crystal  space group  functional  result
Ba2NiRuGa6  R-3m  r²SCAN  magnitude of C<sub>Q</sub>(Ni) 8.47 MHz; highest NQR transition frequency for Ni 4.23 MHz; Ru-site V<sub>zz</sub> -1.35 ×10²¹ V/m²; asymmetry parameter η of the Ru EFG tensor 0.00; magnitude of C<sub>Q</sub>(Ru) 15.0 MHz; highest NQR transition frequency for Ru 4.50 MHz
Hf2Pd4ZnAl  P-3m1  r²SCAN  magnitude of C<sub>Q</sub>(Zn) 20.0 MHz; highest NQR transition frequency for Zn 6.00 MHz; Al-site V<sub>zz</sub> 3.90 ×10²¹ V/m²; asymmetry parameter η of the Al EFG tensor 0.00; magnitude of C<sub>Q</sub>(Al) 13.8 MHz; highest NQR transition frequency for Al 4.15 MHz
MnCrBr6  C2/m, no. 12  r²SCAN+U+rVV10  magnitude of C<sub>Q</sub>(Cr) 1.16 MHz; highest NQR transition frequency for Cr 0.637 MHz
BaHgGeS<sub>4</sub>  No. 40  r²SCAN+rVV10  magnitude of C<sub>Q</sub>(Ge) 16.9 MHz; highest NQR transition frequency for Ge 2.75 MHz
NiHfON  No. 11  r²SCAN  magnitude of C<sub>Q</sub>(Hf) 685 MHz; highest NQR transition frequency for Hf 144 MHz; O-site V<sub>zz</sub> 4.72 ×10²¹ V/m²; asymmetry parameter η of the O EFG tensor 0.21; magnitude of C<sub>Q</sub>(O) 2.92 MHz; highest NQR transition frequency for O 0.869 MHz
Zr<sub>2</sub>MnPt  No. 123  r²SCAN  magnitude of C<sub>Q</sub>(Mn) 13.5 MHz; highest NQR transition frequency for Mn 4.04 MHz
TiNbGaN  No. 187  r²SCAN  magnitude of C<sub>Q</sub>(Nb) 24.9 MHz; highest NQR transition frequency for Nb 4.15 MHz; N-site V<sub>zz</sub> 0.15 ×10²¹ V/m²; asymmetry parameter η of the N EFG tensor 0.00; magnitude of C<sub>Q</sub>(N) 0.076 MHz; highest NQR transition frequency for N 0.057 MHz
Mn<sub>2</sub>Ni<sub>5</sub>Ge  No. 55  r²SCAN  magnitude of C<sub>Q</sub>(Ge) 12.1 MHz; highest NQR transition frequency for Ge 1.94 MHz
Nd3CuGeSe7  P63  r²SCAN+rVV10  magnitude of C<sub>Q</sub>(Ge) 8.97 MHz; highest NQR transition frequency for Ge 1.50 MHz
arsenous iodide  No. 162  r²SCAN+rVV10  magnitude of C<sub>Q</sub>(I) 879 MHz; highest NQR transition frequency for I 264 MHz
Ba<sub>2</sub>HfO<sub>4</sub>  No. 55  r²SCAN  magnitude of C<sub>Q</sub>(Hf) 2804 MHz; highest NQR transition frequency for Hf 548 MHz
BaRhBiSb  Cmcm  r²SCAN+rVV10  magnitude of C<sub>Q</sub>(Sb) 409 MHz; highest NQR transition frequency for Sb 116 MHz
KNa2LiFe2Ti2Si8O24  Cc  r²SCAN+U  magnitude of C<sub>Q</sub>(Li) 0.070 MHz; highest NQR transition frequency for Li 0.035 MHz
Rb<sub>3</sub>NaRu<sub>2</sub>O<sub>8</sub>  No. 164  r²SCAN  magnitude of C<sub>Q</sub>(Ru) 13.6 MHz; highest NQR transition frequency for Ru 4.08 MHz
C<sub>3</sub>H<sub>9</sub>SBr  No. 11  r²SCAN+rVV10  magnitude of C<sub>Q</sub>(Br) 6.33 MHz; highest NQR transition frequency for Br 3.58 MHz
BaSrMgZn  No. 99  r²SCAN  magnitude of C<sub>Q</sub>(Sr) 7.95 MHz; highest NQR transition frequency for Sr 1.32 MHz; Mg-site V<sub>zz</sub> -0.10 ×10²¹ V/m²; asymmetry parameter η of the Mg EFG tensor 0.00; magnitude of C<sub>Q</sub>(Mg) 0.481 MHz; highest NQR transition frequency for Mg 0.144 MHz